Calculated properties

At the RPBE level, a 6-atom Pd cluster on bare θ-TaN(0001), ending in Ta (unreacted with the surface) (remark: the same calculation in r2SCAN+rVV10 missed its lab check; a larger cell may hold a lower, longer shape) shows an energy of the heaped or upright form less the flat-lying form of 2.14 eV.